DFT results

crystal; space group; case; method; remark; result
bare Mo(110); -; "band of the rock of CH3 bonded to Mo and Si (the 2nd highest in wavenumber of 3 such; 2 modes per cell) at the reacting site before the step Cl* + SiMe3* → SiMe3Cl (earlier: SiMe3Cl dissociates at its bond to Cl), 1.1 nm² cell"; r²SCAN+rVV10; -; share of the assigned vibration in the band 76 %
AlOs; #221; vanadium diffusion by exchange with a vacancy, Al-site species + V_Al pair, chemical-potential range cut off by elemental precipitation or spontaneous vacancies, stability against other compounds not imposed; RPBE on r²SCAN geometries; "the same calculation in r2SCAN missed its lab check; a lower, disordered structure isn't counted; diffusion in real samples may be far faster"; "diffusion activation energy at the equilibrium vacancy concentration under Os-rich conditions 6.40 eV; diffusion activation energy at the equilibrium vacancy concentration under Al-rich conditions 7.13 eV"
aminated monoclinic HfO₂(001) (bridging NH₂: 3.8 nm⁻², bridging OH: 3.8 nm⁻²); -; "surface Hf atom (bonded to 5 O and N, and to Cl of the adsorbate; 1.2 Å below the adsorbate-free surface's top heavy atom) beside intact adsorbed MoO2Cl2, θ = 0.95 nm⁻²"; r²SCAN on r²SCAN+rVV10 geometries; the surface is metastable, as it has a lower form; "ground-state q_Bader(Hf) 2.61 e; Bader atomic charge q(Hf) in the core-hole final state, hole charge counted 2.73 e"
amorphous indium-gallium oxide (1:2 In:Ga); -; O atom (bonded to 3 Ga at 1.78 to 2.03 Å), defect-free, melt-quenched sample 8; r²SCAN with semicore states; "such values missed their lab check; a learned potential made the glass"; nuclear quadrupole coupling constant C_Q of ¹⁷O 5.28 MHz
SiH₃N(CH₃)₂* → N(CH₃)₂* + SiH₃* on Br-precovered, Si-terminated Mo₃Si(110) (7.4 Br/nm²); -; 1.35 nm² surface supercell; rev-vdW-DF2; -; "d(N–Si) at the transition state for the bond being cleaved 2.50 Å; absolute value of the transition-state imaginary frequency, frozen slab 16 cm-1; net Bader charge on the adsorbate in the activated complex -0.67 e; ZPE correction to the forward barrier 0.04 eV"
one additional F atom incorporated in an amorphous Ta₅₀Si₂₀N₃₀ matrix; -; 2.15, 2.27, 2.28 and 2.45 Å from four nearby tantalum atoms, at one cell's lowest-energy site; r2SCAN; "a most stable site has a host atom moved to another place, and a lower one may have been missed; a learned potential made the glass"; "Bader effective charge of F -0.82 e; rough estimate of the partial volume of fluorine 6.2 Å3; largest displacement of any host atom (here N) 2.75 Å"
amorphous In-Ga oxide (In:Ga = 2:1); -; "O atom (bonded to 2 In and 1 Ga; 2.60 Å from the defect) at an O vacancy holding one H (charge -1; as H on metal; the missing O was bonded to 2 In and 2 Ga; nearest metals In at 1.9 Å, Ga at 1.9 Å, Ga at 2.1 Å, In at 2.6 Å and Ga at 3.5 Å)"; HSE06 on r²SCAN geometries; "such values missed their lab check; a learned potential made the glass; metals trap two of the electrons, and in HSE06 such forms are almost never as stable as charge +1"; nuclear quadrupole coupling constant C_Q of ¹⁷O 5.11 MHz
diamond cubic elemental silicon; -; Ag on a lattice site (Ag(Si)), charge +1, spin 1, about Cs symmetry, nucleus: Si with 4 Si at 2.35 to 2.38 Å, 6.75 Å from the atom with the most spin, mean of 2 alike; r²SCAN on HSE06 geometries; the ground state is unsure; site spin magnetisation (Voronoi-cell integration) 0.022 electrons
amorphous gallium-zinc oxide (5:1 Ga:Zn); -; mean spectrum of 8 random O atoms, non-defective cell, melt-quench realization 1, spectrum broadened by 1 eV, photon energies calibrated using the experimental ZnO peak; LAK with a full core hole on r²SCAN geometries; "not checked against measurements; a learned potential made the glass"; O K-edge XANES peak cross-section (only peak) 1.14 Mb
Si vacancy near the interface of nitrided SiO₂ on the polar faces of 4H-SiC; -; 0.6 Å into the 4H-SiC from interface 1, the Si face, (0001), of 4H-SiC against nitrided SiO2, at a site bonded to 3 C + 1 N; HSE06; "one site in one model; a metastable level; a broken-symmetry spin state; this method missed its lab check"; "position of the -1/-2 charge transition level relative to the valence-band maximum of 4H-SiC 2.04 eV; ε(-1/-2) relative to the conduction band minimum of 4H-SiC, measured downward 1.09 eV; -1/-2 trap level above the valence band edge of amorphous SiO₂ 4.60 eV; E_CBM(a-SiO₂) − ε(-1/-2) 2.88 eV"
V_P near the interface of HfO₂ with the In-terminated (001) face of InP; -; 4.9 Å into the InP from interface 2, the lower cation-terminated (001) face of InP against HfO2, at a site bonded to 4 In, Fermi level at the VBM of InP, against black P; r2SCAN; "one site in one model; not checked against measurements"; "formation energy, charge state +1 2.19 eV; formation energy, charge state 0 2.90 eV; formation energy, charge state -1 3.36 eV; formation energy, charge state -2 4.71 eV"
V_OH defect (one H inside an O vacancy) in a-In-Sn-Zn-O with In:Sn:Zn = 1:1:1; -; -; HSE06; "a learned potential made the glass; not checked against measurements; in r2SCAN it would probably ionise first at some sites"; "σ over sites of the lowest single-hop barrier for metal-bonded H to hydroxyl, charge +1 0.35 eV; std. dev. of the lowest single-hop energy barrier over sites, H migration among metal sites, charge state +1 0.48 eV"
Al8SbAs7; F-43m; vanadium (V, which isn't a vacancy) on Al's site, an ordered alloy, on the 16e site with 3 As + 1 Sb neighbours at a mean 2.49 Å; DD-RSH-CAM; this method missed its lab check on levels; PL FWHM (300 K, hole capture, initial charge -1) 0.27 eV
antipolar orthorhombic (Pbca) ZrO2 with Ba on 6.25% of the cation sites and Nb on 12.5% of the cation sites; -; stress-free, one quasi-random Zr26Nb4Ba2O64 cell; r²SCAN+rVV10; -; V/N_cation 34.24 Å3
one Au adatom on monolayer WSe₂ stretched biaxially by 1.5%; -; -; rev-vdW-DF2; the same calculation in r2SCAN+rVV10 missed its lab check on metal adatoms; Ead, free-atom reference (negative for exothermic adsorption) -0.873 eV
the gas-phase addition Mo((CH3)3CN)2(N(CH3)2)2 + BH3 → MoH(BH2NC(CH3)3)((CH3)3CN)(N(CH3)2)2; -; -; ωB97X-D3(BJ); -; "Mo partial charge in the first reactant (Hirshfeld scheme) 0.76 e; B–H bond length (reacting bond, second reactant) 1.20 Å; Mayer bond order of the reacting B-H bond in the second reactant 0.98; q(B) (Hirshfeld, second reactant) 0.18 e"
•N≡Si2Ga dangling bond with an added F, near the interface of Si₃N₄ on polar-face GaN; -; Ga-face (0001) GaN/a-Si₃N₄ interface 1, 1.3 Å into the Si₃N₄; HISS; "one site in one model; the carrier is trapped on other atoms nearby; the site was built around H, so may be tight; a lower structure may be missing; the passivant also bonds to other atoms; not checked against measurements"; energy required to remove the F atom to a free neutral atom at fixed defect charge 0 1.74 eV
aqueous [HgBr(H2O)4]⁺; -; distorted square pyramidal, singlet; B3LYP-D4/C-PCM with no outer waters; -; "r(Hg–Br) 2.497 Å; minimum Hg–O(H2O) bond distance 2.297 Å; longest Hg–O(H2O) bond 2.593 Å"
4H-carborundum; -; vacancy-Ge pair (Vac(C)–Ge(Si)), hexagonal Si site plus cubic (k) C site, M(q = +1) = 1 μ_B, M(q = 0) = 0 μ_B; HISS; "a lower electronic state was found; such barriers missed their lab check, and real ones can be far lower"; "non-radiative electron-capture barrier by Marcus theory, starting from charge state +1 0.26 eV; classical barrier for hole capture at charge state 0 (configuration-coordinate diagram) 0.75 eV; Marcus barrier height for hole trapping at the defect with charge 0 0.60 eV"
borosilicate glass with four B to 15 Si (modelled as Si30B8O72); -; one HF molecule, at one cell's lowest site, centred 2.59 Å from the nearest atom of the undisturbed glass, closest contact H to O 1.69 Å; r²SCAN+rVV10; "not checked against measurements; the glass is a bond-switching model"; "dissolution energy (referenced to the free gas, negative if favorable) -0.59 eV; zero-point energy correction to the solution energy 0.08 eV"
amorphous form of In₂O₃; -; "O atom (bonded to 3 In; 2.66 Å from the defect) at an O vacancy holding two H (charge 0; as two H on metals; the missing O was bonded to 4 In; nearest metals In at 2.0 Å, In at 2.2 Å, In at 2.3 Å, In at 2.4 Å and In at 3.3 Å)"; r2SCAN; "such values missed their lab check; a learned potential made the glass"; "nuclear quadrupole coupling constant C_Q of ¹⁷O 5.00 MHz; quadrupolar asymmetry 0.80"
clean copper (110) surface; -; ordered monolayer of the phosphonic acid C6H7O3P (R-PO(OH)2 → RPO3H* + ½ H2, R = phenyl), coverage 3.19 molecules nm⁻², 2 per surface cell; optB88-vdW on rev-vdW-DF2 geometries; "this kind of calculation missed its lab check; such changes were mostly too negative; noisy by about 0.05 eV; a thicker slab binds a little more weakly"; overlayer-induced change in work function ΔW -1.16 eV
one additional Ar atom incorporated in an amorphous WSi₂ matrix; -; averaged over structural models, ZPE neglected; r2SCAN; "not checked against measurements; a site's energy may be too low, if the glass itself settled; a cell of the glass isn't fully settled; a most stable site has a host atom moved to another place, and a lower one may have been missed; a learned potential made the glass"; solution energy at the most stable site per atom, relative to Ar gas 4.30 eV
reaction Hf(HN(CH3)2)(N(CH3)2)2N* → Hf(N(CH3)2)2N* + HN(CH3)2* on Hf/N-terminated HfN(100); -; -; harmonic transition-state theory on RPBE//rev-vdW-DF2; no saddle, and the path may rise further; "lg(k_fwd/s⁻¹) at 200 °C 10.3; lg(k_fwd/s⁻¹) at 300 °C 11.0; lg(k_fwd/s⁻¹) at 400 °C 11.4; 300 °C reverse rate constant per site at unit coverages, log10(k/s⁻¹) 13.1"
zirconium(III) nitride; #225; under (110)[001] shear, all other stress components relaxed; r2SCAN; -; "strain normal to the shear plane at 1.4% shear strain 0.0 %; strain normal to the shear plane at 3.5% shear strain 0.0 %; strain normal to the shear plane at 7% shear strain -0.1 %; strain normal to the shear plane at 10.5% shear strain -0.1 %; strain normal to the shear plane at 14% shear strain -0.1 %; strain normal to the shear plane at 17.5% shear strain -0.3 %"
iPrOH adsorbed on bare wurtzite ZnO(10-10); -; coverage 0.75 per nm², intact; r²SCAN+rVV10; -; "deformation energy of the surface 0.25 eV; ΔE_def of the adsorbate 0.13 eV; interaction term of the adsorption energy, with adsorbate and surface in their deformed geometries -2.02 eV; adsorption energy contribution from nonlocal vdW correlation -0.30 eV"
[Ru(C₂H₅O₇P₂)(OH)(H₂O)₂](aq); -; "octahedral, triplet, ligand bound by 1 alcohol O and 2 phosphoryl O, protonated at phosphoryl O ×2; ligand, in any protonation state: 1-hydroxyethane-1,1-diphosphonate"; B3LYP-D4/C-PCM with no outer waters; -; highest harmonic frequency 3792 cm-1
reaction TaCp2* + H* → Ta(Cp)* + CpH* on Si-terminated TaSi2(10-12); -; -; optB88-vdW//rev-vdW-DF2; this method puts whole depositions too far uphill; reaction energy for separately adsorbed reactants and products -1.18 eV
amorphous In-Ga-Zn oxide (In:Ga:Zn = 10:1:1); -; "Zn atom (bonded to 5 O; 3.86 Å from the defect) at an O vacancy holding one H (charge +1; as H on metal; the missing O was bonded to 3 In and 1 Ga; nearest metals Ga at 1.9 Å, In at 2.3 Å, In at 2.5 Å, In at 2.8 Å and In at 3.5 Å)"; LAK on r²SCAN geometries; "such values missed their lab check; a learned potential made the glass"; ⁶⁷Zn C_Q 16.1 MHz
wurtzite aluminium nitride; #186; vacancy-Si pair (Vac(Al)–Si(Al)), charge -1, spin 1/2, about C1 symmetry, nucleus: Al with 4 N at 1.87 to 1.90 Å, 1.87 Å from the atom with the most spin, the lower in isotropic coupling's size of 2 such; HSE06; -; "aluminum-27 nuclear quadrupole coupling eQV_zz/h 3.70 MHz; η_EFG 0.60; site spin magnetisation (Voronoi-cell integration) 0.002 electrons; spin-up minus spin-down s occupation in the atom's PAW sphere -0.003 electrons; p contribution to the site's PAW-sphere spin magnetisation -0.005 electrons; d-orbital spin population in the atom's PAW sphere 0.005 electrons"
carbon-depositing step CCHCHC* → CHCHC* + C* on the (111) face of platinum; -; -; harmonic transition-state theory on optB88-vdW//rev-vdW-DF2; the same calculation in rev-vdW-DF2 missed its lab check on barriers; "lg(k_fwd/s⁻¹) at 200 °C -5.7; lg(k_fwd/s⁻¹) at 300 °C -2.4; lg(k_fwd/s⁻¹) at 400 °C 0.0; 300 °C reverse rate constant per site at unit coverages, log10(k/s⁻¹) 1.5"
wurtzite GaN; P63mc; B on Ga's site next to Be on Ga's site, charge 0, spin 1/2, about Cs symmetry, nucleus: B with 4 N at 1.60 to 1.67 Å, part of the defect, 1.6 Å from the atom with the most spin; PBEsol on HSE06 geometries; -; "¹¹B Fermi contact term A_iso -15.9 MHz; axial part b of the boron-11 hyperfine tensor (where A∥ = a + 2b) 2.04 MHz; ¹¹B quadrupolar coupling constant CQ 0.30 MHz; site spin magnetisation (Voronoi-cell integration) -0.006 electrons"